First-principles data

## Ge2BiSb3Te8 (Cm), at 3 GPa
DFT (PBE) results
longest Bi bond length in the first coordination shell: 3.244 Å
volumetric change: -6.492 %

## Cu2BiSbS4 (P21/m), +1.2% uniaxial strain along [010]
DFT (PBE) results
longest Bi bond length in the first coordination shell: 2.693 Å
mean strain normal to the load axis: -0.373 %

## Bi2RuFeO6 (C2/m), external pressure of 1.5 GPa
r2SCAN meta-GGA results
longest Bi bond length in the first coordination shell: 2.181 Å
volumetric change: -1.094 %

## BiInTa2Se8 (P2), external pressure of 0.5 GPa
PBE+D3(BJ) results
longest Bi bond length in the first coordination shell: 2.923 Å
volumetric change: -1.420 %

## SrBiO3 (P21/c), +3% biaxial strain in the (001) plane
r2SCAN meta-GGA results
longest Bi bond length in the first coordination shell: 2.396 Å
(001) out-of-plane strain: -2.012 %

## beta-BiI (C2/m), +3% biaxial strain in the (001) plane
PBE+D3(BJ) results
longest Bi bond length in the first coordination shell: 3.147 Å
(001) out-of-plane strain: -1.972 %

## CuBiSe2 (Pmmn), +2.4% isotropic strain within the (010) plane
PBE+D3(BJ) results
longest Bi bond length in the first coordination shell: 3.095 Å

## Ni3Bi4 (C2/m), +2% biaxial strain in the (001) plane
DFT (PBE) results
longest Bi bond length in the first coordination shell: 2.868 Å
(001) out-of-plane strain: -2.331 %